First-principles data

[DFT (r2SCAN)] Se2 Sn1 Y3 (C2/m), (131) surface plane (remark: on (131), N next to Y, H to Sn and Y): activation barrier Ea for dissociative adsorption of NH3(g) calculated with the r2SCAN functional = 0.16 eV, activation barrier Ea for NH3(ads) dissociation calculated with the r2SCAN functional = 1.22 eV, TS energy for NH3 bond scission calculated with the r2SCAN meta-GGA = 0.163 eV, NH3 dissociated-state energy with the fragments next to each other (r2SCAN meta-GGA) = -0.45 eV
[DFT (r2SCAN)] low-temperature Ru2Ge3, O_i: binding energy (BE) of one additional O atom = -0.40 eV, effective volume of one added oxygen atom = 10.8 Å³, change in total magnetization of the cell upon insertion of one O atom = 0.00 μB
[DFT (r2SCAN)] Ag2 Be1 Sn1 Te4 (I-42m): ΔEf = -0.20 eV atom⁻¹
[DFT (r2SCAN)] MgPd5Hg2 (I4/mmm): mass per unit volume = 12.19 g/cm^3, formation energy with respect to competing phases = 10 meV/atom, cohesive energy = 3.24 eV atom⁻¹, DOS at the Fermi level = 0.32 per eV per atom